First-principles data

Crystal  Symmetry  System  Theory  Remark  Result  measured
CuHg2InSe4  I-4  (001)-plane biaxial strain: +1%  SevenNet-0 (machine-learned potential)  -  strain energy per atom 0.632 meV per atom; average in-plane stress (σ_xx + σ_yy)/2 (tensile > 0) 0.355 GPa  -
In3Al4P7  R3m  +2.4% uniaxial strain along [1-100]  r2SCAN meta-GGA  without LO-TO splitting  highest Γ-point phonon frequency 468 cm⁻¹  -
BaPbF6  R-3m  on the lattice of BaSnF6  DD-r²SCANH  -  calculated energy gap 7.9 eV  -
SrB2PtO6  R-3  (11-20)-plane biaxial strain: +3%  r²SCAN0  -  calculated energy gap 4.9 eV  -
W3Mo2Ru  P4/mmm  -  DFT (PBEsol)  -  ΔH_f 0.1 eV/atom  -
full-Heusler Co2MnGa  -  +1.5% [111] uniaxial strain  MS-PBEl  -  electronic DOS in a window of about ±0.2 eV centered on the Fermi energy 0.587 states/eV per atom; average electron speed at the Fermi level 2.267 10⁵ m/s; near-E_F spin polarization 54.53 %; largest local spin magnetic moment μ_spin 2.813 Bohr magnetons; strain energy per atom 2.665 meV per atom; tension-positive uniaxial stress 5.150 GPa  unstrained Co2MnGa (L21, Fm-3m): ordered moment 3 μB (for Mn)
SnPtO4  I41md  -  TASK  -  m_h* (harmonic average over directions) 2.129 m₀  -
W2Ag2CuAl3  P4mm  -  PET-MAD-S 1.6 (machine-learned potential)  -  elastic constant C44 40.16 GPa; Poisson's ratio ν_H in the Hill approximation 0.343  -
WSnS4  P-6m2  -  r²SCAN+D3(BJ)  -  ρ 5.936 g/cc; average nearest-neighbour interatomic distance 2.494 Å; lattice parameter along the a axis 3.366 Å; unit cell dimension c 12.28 Å; mean Sn-site bond distance (CN = 6) 2.535 Å  -
W2V2Si3Ge  Pm  constrained to the W2Ti2Si3Ge lattice  r2SCAN meta-GGA  -  electronic DOS in a window of about ±0.2 eV centered on the Fermi energy 0.662 states/eV per atom  -
AuNCO  P21/m  constrained to the AgNCO lattice  DFT-LDA  -  calculated energy gap 2.3 eV  -
epsilon-Cu3Sn  Pmmn  (001)-plane biaxial strain: -0.8%  DFT (PBEsol)  -  electronic DOS in a window of about ±0.2 eV centered on the Fermi energy 0.265 states/eV per atom; strain energy per atom 0.948 meV per atom; average in-plane stress (σ_xx + σ_yy)/2 (tensile > 0) -1.243 GPa  -
ordered Cd0.75Zn0.25Se  I-42m  -  HSE06 hybrid DFT  -  ρ 5.442 g/cc; average nearest-neighbour interatomic distance 2.548 Å; lattice parameter along the a axis 6.034 Å; unit cell dimension c 12.04 Å; mean Se-site bond distance (CN = 4) 2.613 Å  -
RuRh3  Pmmm  -  DFT (PBEsol)  -  ΔH_f 0.0 eV/atom  -
HfLiNi  I4mm  -  DFT (PBEsol)  -  compression modulus 83 GPa  -
Pt  Fm-3m  -  DFT (PBEsol)  -  room-temperature resistivity 8 μΩ cm  resistivity 10.6 μΩ cm (bulk)
Mn2CdSi  P4/mmm  -  HSE06 hybrid DFT  doubtful; without LO-TO splitting  highest Γ-point phonon frequency 232 cm⁻¹  -
ordered CdS0.2Te0.8  I-4m2  -  DFT (PBEsol)  -  isotropic shear modulus μ (Hill approximation) 14.48 GPa; E_Hill 39.19 GPa; elastic constant C11 69.67 GPa; elastic constant C12 27.56 GPa; elastic constant C13 38.69 GPa  -
SrAl2P2  R-3m  constrained to the SrIn2P2 lattice  HSE06 hybrid DFT  -  frequency of the lowest Γ-point optical mode (negative values denote imaginary frequencies) 96.81 cm⁻¹  -
CaAgPtGe2  I-4m2  -  BLYP  -  V/N 21 Å3/atom  -
KBi2NbO6  C2/m  -  HSE06 hybrid DFT  -  calculated E_g^dir 4.367 eV  -
Al4SbP3  P21  on the lattice of Al4SbAs3  HSE06 hybrid DFT  without LO-TO splitting  highest Γ-point phonon frequency 409 cm⁻¹  -
Mg3HgSSe3  Amm2  -  SG4  doubtful  one-third of the trace of the high-frequency dielectric tensor 5.910; n_∞ (orientational average) 2.431  -
BiP3  R3  -  QSGW  -  calculated E_g^dir 1.204 eV  -